Computed values

crystal, symmetry, case, functional, remark, result
Ru6PdPt6Cu3Au5, "Cm, monoclinic", -, DFT (r2SCAN), -, G 60 GPa; modulus of elasticity 165 GPa
CdZnTe2, "R3m, rhombohedral", H in an interstitial position (H_i), "r2SCAN+rVV10, against HSE06's band edges", -, donor depth below E_c 0.84 eV; E_A − E_V 0.85 eV; energy separation between the deepest defect level and the nearest band edge 0.84 eV; defect formation energy of interstitial hydrogen in the +1 charge state for E_F at the top of the valence band 1.27 eV
Zn2TeS, "I-42d, tetragonal", -, DFT (r2SCAN), -, volume 23.7 Å^3/atom
YAgTe2, P3m1, -, hybrid DFT (HSE06), -, calculated band gap E_g 1.72 eV
Ag2V2O7, "C2/c, monoclinic", -, r2SCAN+U, -, heat of formation -1.54 eV atom⁻¹
La6WO12, R-3, -, hybrid DFT (HSE06), -, calculated direct band gap 4.60 eV
Bi3SbTe2(111) surface, "C2/c, monoclinic", -, r2SCAN+rVV10, perhaps lowered by a distortion, surface formation energy 0.37 J/m²
Nd3Ni7B2, "P63/mmc, hexagonal", -, DFT (r2SCAN), -, G 60 GPa; modulus of elasticity 158 GPa
scandium disilicate, "P41212, tetragonal", -, DFT (r2SCAN), -, heat of formation -3.41 eV atom⁻¹
LuBiS3, "Pnma, orthorhombic", -, r2SCAN+rVV10, -, density ρ 6.69 g/cm^3; E_compound − E_competing phases 19 meV atom⁻¹; E_coh 4.65 eV atom⁻¹
Rb2Ga2O(BO3)2, "P21/c, monoclinic", -, DFT (r2SCAN), -, bulk modulus B 37 GPa
K2Ga7Sn, P-4m2, -, r2SCAN+rVV10, -, volume 22.2 Å^3/atom
La4O4SeS2, "Amm2, orthorhombic", -, DFT (r2SCAN), -, electronic contribution to the dielectric constant from r2SCAN 5.62
Ba2PtZrO6, "Fm-3m, cubic", -, hybrid DFT (HSE06), -, calculated direct band gap 3.36 eV; calculated band gap including spin-orbit coupling 3.24 eV
RbZn3GaS5, C2/c, -, DFT (r2SCAN), -, calculated band gap E_g 2.80 eV
InTh5Te4, "P2/m, monoclinic", no spin, r2SCAN+rVV10, -, heat of formation -1.07 eV atom⁻¹